{"formula": "1:2 ordered perovskite Ba3CoNb2O9", "case": "neutral vacancy on the oxygen sublattice (V_O)", "xc": "DFT (r2SCAN)", "M_tot(with vacancy) − M_tot(pristine) [μ_B]": 0.16}